When an O atom (bonded to 1 Ga and 2 Zn; 3.28 Å from the defect) at an O vacancy (charge +2; the missing O was bonded to 1 In and 2 Zn; nearest metals Zn at 2.2 Å, In at 2.6 Å, Zn at 2.9 Å, Zn at 3.2 Å and In at 3.2 Å) in amorphous In-Ga-Zn oxide (In:Ga:Zn = 3:1:2) is calculated with HSE06 on r²SCAN geometries (remark: such values missed their lab check; a learned potential made the glass), the C_Q(¹⁷O) is -5.05 MHz.

We ran harmonic transition-state theory on r²SCAN+rVV10//rev-vdW-DF2 on the SiH* → H* + Si* step on silicon-terminated TaSi2(10-12) (remark: the same calculation in rev-vdW-DF2 missed its lab check on barriers) and found that its log10 of the forward rate constant in s⁻¹ at 200 °C is 7.1, its log10 of the forward rate constant in s⁻¹ at 300 °C is 8.1, its log10 of the forward rate constant in s⁻¹ at 400 °C is 8.9 and its lg(k_rev/s⁻¹) at 300 °C, site-normalised, unit coverages is 8.3.

When the reaction Ru(chd)(CO)3 → Ru(chd)(CO)2* + CO* (Ru(chd)(CO)3 = tricarbonyl(1,3-cyclohexadiene)ruthenium) at a full inhibitor layer of 3-hexyne (bound by hexyne → C6H9* + ½ H2; 3.2 per nm²), less one molecule per cell, on clean Ru(0001) (slab cell with a surface area of 1.57 nm²) is calculated with r²SCAN+rVV10 (remark: other bonds change too; the inhibitors move aside, over an unknown barrier), the Bader charge of the reacting C atom at the transition state is 0.69 e.

We ran optB88-vdW//rev-vdW-DF2 on the reaction AlH2(N(CH3)3)* → AlH2* + N(CH3)3* on Rh(111) (remark: the same calculation in rev-vdW-DF2 missed its lab check) and found that its barrier height from the adsorbed reactant to the transition state is 1.07 eV.